First-principles data

At the HSE level, rhombohedral ZnBe₃SeTe₃ in #160 shows a calculated band gap of 2.3 eV.